Computed values

BaCuSF, (100) film, about 8 Å thick by DFT (PBEsol) -> ionization potential 3.6 eV
Pd2Ag7 [P-31m], (0001) surface, 13.9 Å film by DFT (PBEsol) -> WF 4.5 eV
tetragonal Mg5AgSn4 [P4/mmm], (110) slab, 7.0 Å slab by HSE06 hybrid DFT -> WF 4.1 eV
eta-AuSn4 [Ccce] by optB88-vdW (remark: doubtful: it includes the strain energy of another functional's geometry) -> heat of formation 0.0 eV/atom [experiment: AuSn4 (η, Aea2): formation enthalpy -38.7 kJ/mol, or -0.0802 eV/atom (273 K)]